## InGaZnO₄ quenched into the amorphous state at 270 K ps⁻¹, In atom (bonded to 5 O; to 4 O without the defect; 2.85 Å from the defect) at interstitial H (charge -1; as a hydroxyl; nearest metals Ga at 2.4 Å, In at 2.5 Å, Zn at 2.5 Å, In at 2.8 Å and In at 2.8 Å)
LAK on r2SCAN geometries results
remark: such values missed their lab check, which had only other elements; a learned potential made the glass; metals trap two of the electrons, and in HSE06 such forms are almost never as stable as charge +1; includes a lasting rearrangement of the glass
quadrupole coupling C_Q of ¹¹⁵In: -95 MHz